{"formula": "Pt5Zn4Ga(101) slab", "sg": "P4/mmm, no. 123", "case": "8.4 Å film", "xc": "PET-OMat-S (machine-learned potential)", "surface energy [J/m2]": 1.38}